DFT results

crystal & symmetry & system & observed & method & remark & result \\
\hline
B$_2$NP & P-6m2 & under 1 GPa pressure & - & r2SCAN+D3(BJ) & - & volume 12.7 Å³ per atom \\
Cd$_3$BaTe$_4$ & Pm-3m & - & - & DFT-PBE & - & shear modulus (Hill average) 11.75 GPa; Young's modulus (Hill average) 31.70 GPa; elastic constant C11 62.43 GPa; elastic constant C12 21.26 GPa; elastic constant C44 7.93 GPa \\
Zn5S3SeTe & Imm2 & - & - & SCAN & - & electron effective mass 0.15 electron masses \\
β-Sn$_2$Hg$_3$K$_2$S$_8$ & - & - & - & r2SCAN+D3(BJ) & - & formation energy -0.71 eV per atom \\
Hf$_2$ZrO$_6$ & C222 & - & - & MACE-MPA-0 (machine-learned potential) & without LO-TO splitting & highest zone-center phonon 887 cm⁻¹ \\
GaAl$_2$ScO$_6$ & R3 & - & - & DFT-r2SCAN & - & formation energy -3.14 eV per atom \\
wurtzite SiGe & P63mc & -1.6% biaxial strain in the (0001) plane & - & Tersoff (force field) & - & energy relative to the unstrained cell 6.829 meV/atom; mean in-plane stress, positive in tension -3.329 GPa \\
Bi$_2$Lu$_2$AsCl & P3m1 & under 1 GPa pressure & - & r2SCAN+D3(BJ) & - & change in volume -2.841 % \\
fcc Ru & - & - & Ru (P63/mmc): shear modulus = 172.6 GPa, Young's modulus = 413.7 GPa (polycrystal, 293 K) & DFT (LDA) & - & density of states within about 0.2 eV of the Fermi level 1.023 states/eV per atom; mean Fermi velocity 7.146 10⁵ m/s; shear modulus (Hill average) 216.9 GPa; Young's modulus (Hill average) 542.4 GPa; elastic constant C11 553.2 GPa; elastic constant C12 266.1 GPa \\
Cs2Se3 & Cmc21 & - & - & DFT-PBEsol & - & transverse speed of sound in a polycrystal 1.244 km/s; elastic Debye temperature 124.6 K \\
cubic LaAlO3 & Pm-3m & +1.2% biaxial strain in the (111) plane & - & rSCAN & - & electron effective mass 0.56 electron masses \\
InAlAsBi & P3m1 & - & - & MACE-MPA-0 (machine-learned potential) & - & volume 30.8 Å³ per atom \\
ThO$_2$ & Fm-3m & biaxial ε$_∥$ = +2%, (001) plane & - & r2SCAN+D3(BJ)-ATM & doubtful & electron effective mass 1.50 electron masses \\
HfTiFe2H2 & Amm2 & +1.6% biaxial strain in the (001) plane & - & DFT-PBE & doubtful & magnetic moment 0.03 μB per atom \\
cubic lanthanum manganese tin oxide La₂MnSnO₆ & Fm-3m & pressure: 10 GPa & - & DFT-r2SCAN & - & magnetic moment 0.48 μB per atom \\
GaMn & P4/mmm & on the lattice of NiMn & - & DFT-PBE & - & magnetic moment 0.00 μB per atom \\
A15 V3As & Pm-3n & +0.5% biaxial strain in the (110) plane & - & DFT-PBEsol & without LO-TO splitting & highest zone-center phonon 297 cm⁻¹ \\
Sn$_2$Cu$_3$Au$_3$ & Pmm2 & - & - & PBE+D3 & doubtful: it includes the strain energy of another functional's geometry & formation energy -0.06 eV per atom \\
La2RuAlO6 & P4/mmm & - & - & PET-OMat-S (machine-learned potential) & - & lowest optical phonon at the zone centre (negative if imaginary) -72.67 cm⁻¹ \\
InLi$_3$ & Fm-3m & - & - & PET-MAD-S 1.6 (machine-learned potential) & - & bulk modulus 24 GPa \\
Bi$_2$Zn$_3$Pt$_3$ & Pmm2 & - & - & PET-OMat-S (machine-learned potential) & - & volume 19.0 Å³ per atom \\
Sr$_3$SO$_6$ & - & ultrathin sheet & - & PBE0@PBE & - & theoretical smallest direct gap 4.812 eV \\
ordered Fe$_2$As$_{0.5}$P$_{0.5}$ & P4mm & biaxial ε$_∥$ = -1.2%, (001) plane & - & SevenNet-0 (machine-learned potential) & - & energy relative to the unstrained cell 1.896 meV/atom; mean in-plane stress, positive in tension -2.175 GPa \\
Pd$_2$Pt$_2$GeSi$_3$ & Pm & - & - & CHGNet 0.3.0 (machine-learned potential) & - & volume 15.7 Å³ per atom \\